formula  symmetry  method  θD^el [K]
rhombohedral MgHfSn2  R-3m  PBEsol  254.3
Ti5In  Cmmm  PBEsol  362.2
monoclinic Ti3V2C5  C2/m  PBEsol  974.2
monoclinic Ag5Cu  Cm  PBEsol  231.6
orthorhombic VCoNi2Si5  Imm2  PBEsol  559.4
tetragonal zirconium germanate  P4/nbm  HISS  634.1
orthorhombic RbLiH2Br4  I222  PET-MAD-S 1.6 (machine-learned potential)  153.4
monoclinic Sn2GeSi2  C2/m  MACE-MPA-0 (machine-learned potential)  247.6